Calculated properties

We ran GW (G0W0 from r²SCAN) on Na4Au2PBi in Amm2, #38 and found that its calculated bandgap energy is 0.7 eV.

We ran r²SCANh on La2YC3O9F3 in Amm2, #38 (remark: doubtful: the step to a band edge, which was taken from another method's bands, may not hold here) and found that its calculated bandgap energy is 6.3 eV.

We ran r²SCAN+rVV10 on In2Ga4AlSb7 in Imm2, #44 and found that its calculated bandgap energy is 0.5 eV.

We ran mBEEF on Ag6Au2TeSe3 in R3 and found that its calculated bandgap energy is 0.3 eV.

We ran r²SCAN on CdHg2Zn2Te5 in Imm2, #44 and found that its calculated bandgap energy is 0.5 eV.

We ran TM on Ca3GaO in Pm-3m (+1.6% biaxial strain in the (001) plane) and found that its calculated bandgap energy is 0.0 eV.

We ran LDA on W2SeSTe2 in P1, #1 and found that its calculated bandgap energy is 0.9 eV.

We ran HSE06 on SrMgSe4 in I222, #23 and found that its calculated bandgap energy is 1.9 eV.

When In5P4Sb in I-4, #82 is calculated with HSE06, the calculated bandgap energy is 1.1 eV.

We ran r²SCAN+D3(BJ) on InGa3Ge4O14 in R-3m, #166 and found that its calculated bandgap energy is 1.8 eV.

We ran r²SCAN+rVV10 on In3GaSe3S in R3m, #160 (at 2 GPa) and found that its calculated bandgap energy is 0.9 eV.

When Ba2FeTaO6 in Fm-3m (on the lattice of Ba2AlTaO6) is calculated with r²SCAN+rVV10, the calculated bandgap energy is 1.0 eV.

When K6O2Te in P-31m is calculated with HSE06, the calculated bandgap energy is 2.0 eV.

When Ga2AlSb3 in I-4m2, #119 (+1.2% uniaxial strain along [100]) is calculated with SCAN0, the calculated bandgap energy is 1.5 eV.

We ran TM on MgLaPd2Al in I-4m2, #119 and found that its calculated bandgap energy is 0.0 eV.

We ran HSE06 on gallium monoarsenide in P4_2/mnm, #136 and found that its calculated bandgap energy is 1.4 eV. Experimentally, GaAs (cubic, F-43m) has a band gap of 1.4 eV (298 K).

When calcium zirconium trioxide in Cmcm, #63 is calculated with evGW0@r²SCAN, the calculated bandgap energy is 5.1 eV.

When In2AlNAs2 in I-4m2, #119 (+0.5% biaxial strain in the (001) plane) is calculated with r²SCAN, the calculated bandgap energy is 0.0 eV.

When HfZr5Al3N3 in Cm, #8 is calculated with GAM, the calculated bandgap energy is 0.0 eV.

When dialuminum triselenide in I4_1md, #109 is calculated with HISS, the calculated bandgap energy is 3.9 eV. In the lab, Al2Se3 (defect wurtzite, P63mc) shows a band gap of 3.1 eV (300 K).

We ran WC on KLaSe2 in R-3m, #166 (on the lattice of RbLaSe2) and found that its calculated bandgap energy is 2.2 eV.

When Ca4AsP11 in P1, #1 is calculated with HSE06, the calculated bandgap energy is 1.8 eV.

We ran PBEsol on LiScTe2 in P-3m1, #164 and found that its calculated bandgap energy is 0.3 eV.

We ran rSCAN on TaRhCo in P6_3/mmc, #194 (-1.5% biaxial strain in the (0001) plane) and found that its calculated bandgap energy is 0.0 eV.

We ran r²SCAN on double perovskite MgLa2GeO6 (at 10 GPa) and found that its calculated bandgap energy is 4.9 eV.

When strontium metaphosphate in P-31m, #162 is calculated with r²SCAN, the calculated bandgap energy is 6.3 eV. In the lab, SrP2O6 (amorphous) shows an optical gap of 6.8 eV (VUV transmission edge).

When SrAg in R-3m, #166 is calculated with r²SCAN, the calculated bandgap energy is 0.0 eV.

We ran r²SCAN on orthorhombic plumbous chloride (at 2 GPa) and found that its calculated bandgap energy is 4.3 eV. As measured, PbCl2 (orthorhombic, Pnma) at ambient pressure has a band gap of 4.88 eV (298 K).

We ran SCAN on CuCd2GaS4 in I-4 and found that its calculated bandgap energy is 0.9 eV.

When Ga2BP3 in Imm2 is calculated with r²SCAN, the calculated bandgap energy is 1.0 eV.

We ran AM05 on Be3Cd5S8 in R3m and found that its calculated bandgap energy is 1.6 eV.

When Mg3Y6Cu2Ni in Cmmm, #65 (+0.5% biaxial strain in the (010) plane) is calculated with HSE06, the calculated bandgap energy is 0.0 eV.